YLaCl6 (P-6), +2% biaxial strain parallel to (0001) by DFT (r2SCAN) => strain energy 1.560 meV per atom, average in-plane normal stress (+ tensile, − compressive) 0.606 GPa
hcp Cu (P63/mmc), +2% biaxial strain in the (0001) plane by DFT-PBE (remark: doubtful) => strain energy 7.948 meV per atom